{"formula": "PdPtSi₂", "sg": "Pmn2₁, No. 31", "xc": "PBE", "volume per atom [A^3/atom]": 15.2}